compound	space group	system	functional	remark	result	lab value
MoW	P4/nmm	2 + 2 superlattice	DFT-r2SCAN	-	D_calc 14.73 g/cm^3; average nearest-neighbor distance ⟨d_NN⟩ 2.734 Å; a-axis lattice constant 3.159 Å; c 6.319 Å; average distance from W to its 8 nearest neighbors 2.738 Å; average distance from Mo to its 8 nearest neighbors 2.734 Å	-
NiO2	-	freestanding sheet, two layers, parallel, O over a deeper O	PBEsol+DMFT	-	largest long-lived d-shell local moment in the paramagnetic state 0.000 Bohr magnetons; largest equal-time local magnetic moment of any d shell 1.190 Bohr magnetons	-
rutile NbO2	P42/mnm	-	SCAN+rVV10	doubtful: it includes the strain energy of another functional's geometry	enthalpy of formation -2.85 eV per atom	formation enthalpy -797 kJ/mol (rutile type)
Al2Ga2Se3STe2	Pm	2 + 2 superlattice	DFT-HSE06	-	enthalpy of formation -0.78 eV per atom	-
Sr2Ag2Bi2Se3S3	P-1	2 + 2 superlattice	DFT-HSE06	-	average distance from S to its 5 nearest neighbors 2.890 Å	-
NbIr3	P63/mmc	-	DFT (LDA)	-	density of states within about 0.4 eV of the Fermi energy 0.433 states/eV per atom	-
YZrCoNiAl	Pmm2	2 + 2 superlattice	DFT-PBEsol	-	density of states within about 0.4 eV of the Fermi energy 0.944 states/eV per atom	-
Mg2Ga2S5	-	sheet, two layers, parallel, S over S	MS0	-	electron affinity (EA) 3.75 eV	-
ZrTaNbMoS8	Cm	1 + 1 superlattice	optPBE-vdW	doubtful: it includes the strain energy of another functional's geometry	enthalpy of formation -1.18 eV per atom	-
HfZrTi2Te8	P2/m	2 + 2 superlattice	rev-vdW-DF2	-	density of states within about 0.4 eV of the Fermi energy 0.455 states/eV per atom	-
Hf6Ge2N	P-31m	-	DFT (LDA)	-	density of states within about 0.4 eV of the Fermi energy 0.756 states/eV per atom	-
Lu2NiIrAl4	C2/m	2 + 2 superlattice	MACE-MPA-0 (machine-learned potential)	-	G_VRH 52.19 GPa; modulus of elasticity (Hill average) 134.2 GPa; VRH Poisson's ratio 0.286; longitudinal wave speed c_L in a polycrystal 4.564 km s⁻¹; polycrystalline transverse sound velocity 2.498 km s⁻¹; θ_D from elastic constants 318.9 K	-
CsRbCaMgSb2	Pmm2	1 + 1 superlattice	revTPSS	-	electron effective mass 0.18 mₑ	-
ZrSnS2TeSe	Pm	2 + 2 superlattice	rVV10	-	density of states within about 0.4 eV of the Fermi energy 0.283 states/eV per atom	-
FeIr4ZnGa2	P4/mmm	-	vdW-DF2	-	magnetic moment 0.52 μB/atom	-
Nb2Ta2Co6AgIr	R3m	1 + 1 superlattice	PBEsol+DMFT	-	largest long-lived d-shell local moment in the paramagnetic state 0.282 Bohr magnetons; largest equal-time local magnetic moment of any d shell 1.771 Bohr magnetons; mass enhancement factor 1.337	-